First-principles data

formula, space group, system, method, remark, result
SnFeNbLi, "F-43m, No. 216", +0.5% biaxial strain parallel to (001), PET-OMat-S (machine-learned potential), -, strain energy 0.578 meV atom⁻¹; mean in-plane stress σ_∥ (positive = tensile) 1.257 GPa
La2Pt4InPb3, P-4m2, -, MS2, -, real refractive index (589 nm) 2.224; real refractive index (193 nm) 1.583; optical extinction coefficient at a wavelength of 193 nm 2.100
Ni7PtCoFe3, "Pmmm, No. 47", +0.5% biaxial strain parallel to (001), HSE06 hybrid DFT, -, density of states N(E) averaged over approximately E_F ± 0.4 eV 0.198 states/eV per atom; electron spin polarization in an energy window around E_F -3.40 %; maximum local spin moment 3.527 μ_B; strain energy 0.412 meV atom⁻¹; mean in-plane stress σ_∥ (positive = tensile) 1.075 GPa
AgCo7Ta4, "R-3m, No. 166", -, MACE-MPA-0 (machine-learned potential), without LO-TO splitting, highest Γ-point phonon frequency 334 cm⁻¹
SnTl2Br6, "Fm-3m, No. 225", -, HSE06 hybrid DFT, -, computed smallest direct gap 2.147 eV
Ni2IrSi6, "I4/mmm, No. 139", -, r2SCAN meta-GGA, -, density of states N(E) averaged over approximately E_F ± 0.2 eV 0.152 states/eV per atom
PbTlBr3, "R-3c, No. 167", -, PET-OMAD-S (machine-learned potential), -, E_f -0.93 eV atom⁻¹
SrGeS3, "Pm-3m, No. 221", -, r2SCAN meta-GGA, -, Hill-averaged Poisson ratio 0.284; polycrystalline longitudinal sound velocity 5.410 km/s; aggregate shear-wave velocity V_S 2.971 km/s; elastic Debye temperature θ_D 352.6 K
Na3K2Br5, "C2/m, No. 12", -, r2SCAN meta-GGA, doubtful, reciprocal of the direction-averaged inverse hole effective mass 1.382 m_0
IrRe3, "Pm-3m, No. 221", +2% biaxial strain parallel to (001), r2SCAN meta-GGA, -, atomic volume 14.8 Å³/atom
Ta2TiHfSi4, "Pmmm, No. 47", same cell size and shape as HfTiV2Si4, r2SCAN meta-GGA, -, density of states N(E) averaged over approximately E_F ± 0.2 eV 0.437 states/eV per atom
HfTi2PdNi3P4, Pm, -, MACE-MPA-0 (machine-learned potential), without LO-TO splitting, highest Γ-point phonon frequency 345 cm⁻¹